Calculated properties

With r²SCAN+rVV10, we obtain for monolayer CdBr₂ stacked on monolayer HfSe₃ a binding energy of 12.3 meV/Å², a spacing of 3.55 Å and an interface dipole of -0.0212 eV.
With r²SCAN+rVV10, we obtain for a film of NbFeSb(110) [F4̄3m] on CuInSe₂(110) [I4̄2d] a work of separation of 2.07 J/m², a shortest distance across of 2.37 Å and an interface dipole of -0.200 eV.
With r²SCAN+rVV10, we obtain for a film of AgGaTe₂(101) [I4̄2d] on CaSO₄(001) [Cmcm], coincidence cell 2 a work of separation of 0.182 J/m², a shortest distance across of 2.66 Å and an interface dipole of 0.0368 eV.
With r²SCAN+rVV10, we obtain for C2/c CaGa4O7(20-1) on P63/mmc BN(0001), fit 2 a work of separation of 0.323 J/m², a shortest distance across of 2.83 Å and an interface dipole of 0.213 eV.